Task: estimate the PBE result for orthorhombic Fe1 Mn1 Ni5 Pd1 [Amm2, No. 38] ((001) biaxial strain, ε = +1.5%).
Answer: volume 12.0 Å³/atom